Simulation summary

GGA-PBE predicts that La3V2N6 (I4/mmm) has a magnetization M of 0.00 Bohr magnetons per atom.

r2SCAN+U predicts that AgCoF5 (P2/m) has a magnetization M of 0.00 Bohr magnetons per atom.